{"compound": "amorphous InGaZnO4 (cooled at 270 K/ps)", "system": "O atom (bonded to 1 In, 1 Ga and 2 Zn; 3.26 Å from the defect) at interstitial H (charge -1; as a hydroxyl; nearest metals Zn at 2.4 Å, Zn at 2.4 Å, In at 2.5 Å, Ga at 2.6 Å and In at 2.6 Å)", "method": "LAK on r2SCAN geometries", "remark": "such values missed their lab check; a learned potential made the glass; metals trap two of the electrons, and in HSE06 such forms are almost never as stable as charge +1", "¹⁷O NMR quadrupolar coupling parameter C_Q [MHz]": -3.44}